Calculated properties

Calculations on the aqueous oxidation of the Si-H bond of Si(OSiH3)2(SiH3)-H (a cluster model of silicon's native oxide) by H2O2 with F⁻ (3 further explicit waters, etchant at 1 mol/L, its parts already together, multistep oxidation) with PBE0-D3(BJ)/SMD//B3LYP-D4 (remark: this method missed its lab check; the change with temperature is unreliable) yield a log10 of the reaction rate per bond in 1/s from the Eyring equation at 80 °C with the preassociated etchant complex at 1 M of 0.0.
With DLPNO-CCSD(T)/CBS//B3LYP-D4 plus ωB97M-V/SMD solvation, we obtain for Si–Si bond rupture in aqueous medium with OH⁻ as the etching species (silicon represented by the cluster Si(SiH₃)(OH)₂–SiH₃) (2 further explicit waters, etchant at 1 mol/L, associative path) (remark: this method missed its lab check; the change with temperature is unreliable) a log10 of the reaction rate per bond in 1/s from the Eyring equation at 80 °C with 1 M etchant of 4.9.